* niobium selenide (Nb₂Se₉) [No. 15], neutral V_Se (site 5 of 5), Se-rich case, periodic cell with 44 atoms: r2SCAN+D3(BJ) formation energy 1.01 eV
* Ca-Y-Al compound Ca₃YAl₈ [No. 156], neutral Al_Ca (next to 12 Al, 1 Ca and 3 Y), 36-atom supercell, referenced to the pure elements: MACE-MPA-0 (machine-learned potential) formation energy 1.21 eV
* TiMoS2Se2 [P3m1], neutral F interstitial, 24-atom cell, from the pure elements: HSE06+D3(BJ) (remark: doubtful: it includes the strain energy of another functional's geometry) formation energy -2.19 eV
* silver manganese aluminum sulfide (Ag₂MnAlS₄) [No. 82], neutral V_Ag (site 1 of 2), 32-atom supercell, referenced to the pure elements: DFT-PBEsol formation energy 0.84 eV
* Mg-Ag-Al compound Mg₃Ag₄Al [No. 166], neutral V_Ag (next to 6 Ag, 1 Al and 7 Mg), 32-atom supercell, referenced to the pure elements: PET-OMAD-S (machine-learned potential) formation energy 0.69 eV
* Hf-Zr-Ni-Bi compound HfZr₂Ni₄Bi₄ [No. 42], neutral V_Ni, 33-atom supercell, referenced to the pure elements: hybrid DFT (HSE06) (remark: doubtful: it includes the strain energy of another functional's geometry) formation energy 1.36 eV
* LaHfNO₂ [No. 24], neutral V_N, 30-atom supercell, referenced to the pure elements: DFT (r2SCAN) (remark: doubtful) formation energy 4.68 eV
* Sc-Pt-Au-Ag compound Sc₄Pt₂AuAg [No. 166], neutral Pt_Au, 32-atom supercell, referenced to the pure elements: DFT (r2SCAN) formation energy -0.97 eV